First-principles data

Task: estimate the HSE06 result for an interstitial Cu atom (Cu_{i}) in ZB InP (net charge +1 e) (remark: rough, as it relaxed to another structure than r2SCAN's; that move may be an artifact of one k-point).
Answer: minimum principal value of the onsite force-constant tensor Φ_ii of the copper atom 1.1 eV/Å², middle eigenvalue of the on-site force-constant matrix of Cu 1.1 eV/Å² and largest eigenvalue of the on-site force-constant matrix of Cu 1.2 eV/Å²